YScInN3 (Imm2, no. 44) by DFT-PBE (remark: doubtful) => m_h* (harmonic average over directions) 0.617 m₀
SnGeSi8 (R3m, no. 160) by GFN1-xTB (tight binding) (remark: doubtful: the gap is so narrow that the bands may be crossed or inverted) => calculated smallest valence-to-conduction band gap at the same k-point 0.530 eV
HAlS2 (Pnma) by DFT-PBEsol (remark: doubtful) => calculated smallest valence-to-conduction band gap at the same k-point 3.517 eV
VNiSi (F-43m, no. 216), keeping the TaNiSi lattice by DFT-r2SCAN => magnetic moment per atom 0.33 μB/atom